Calculated properties

Formula & Symmetry & System & Theory & Result \\
\hline
PdScY(10$\bar{1}$0) & P$\bar{6}$2m & film thickness 12.2 Å & PBEsol & surface formation energy 1.31 J/m² \\
famatinite (Cu$_3$SbS$_4$) & - & Te-on-Sb substitution, substituted fraction x = 1/4 & r2SCAN & electronic density of states near the Fermi level (within about 0.4 eV) 0.305 states/eV per atom \\